HfSn3S7Se [Cm] by HSE06+D3(BJ) -> computed largest gap near E_F 0.799 eV, computed E_gap (HOMO-LUMO) 0.799 eV
La2NiSn4(010) surface [Amm2], 11.3 Å thick layer by SOGGA (remark: doubtful: it includes the strain energy of another functional's geometry) -> surface energy 1.26 J/m²
Sc2ZnAl3 [R-3m], Lu atom occupying a Sc lattice site, 1 out of 8 by BEEF-vdW -> substitution energy 0.09 eV
Zr4Ir4Si3Ge [Pm] by r²SCAN -> isotropic aggregate V_S 3.216 km/s, Debye temperature (elastic) 420.9 K
Ti2PdN [R-3m], neutral Ti antisite on the Pd site, 28-site supercell, all Δμ = 0 relative to the elemental phases by rev-vdW-DF2 (remark: doubtful: it includes the strain energy of another functional's geometry) -> defect formation energy 0.71 eV
InAl8(001) surface [I4/mmm], 6.0 Å thick layer by HSE (remark: doubtful: it includes the strain energy of another functional's geometry) -> surface energy 0.90 J/m²
Zr3Nb5C4N4 [P1], neutral C antisite on the N site (site 2 of 4), cell size N_atoms = 32 by mTASK -> DOS within ~0.4 eV of E_F 0.292 states/eV per atom
ZrNbAlC [P-6m2], neutral H interstitial, 32-atom cell by GGA-PBEsol -> DOS within ~0.4 eV of E_F 0.355 states/eV per atom
HfNiP [P63/mmc], (11-20) surface, 5.5 Å film by PBEsol+DMFT -> largest persistent d-electron local moment in the paramagnet 0.062 Bohr magnetons, maximum instantaneous local moment of a d shell 1.024 Bohr magnetons, quasiparticle mass renormalization 1.114
Ni8Cu3(100) surface [C2/m], 11.3 Å thick layer by MACE-MPA-0 (machine-learned potential) -> surface energy 2.71 J/m²
Sr2Pd3Ge [R-3m] by r²SCAN -> DOS within ~0.4 eV of E_F 0.406 states/eV per atom
Cs2CdI4 [P21/m], Ga atom occupying a Cd lattice site, 1 out of 4 by GGA-PBEsol -> substitution energy 1.07 eV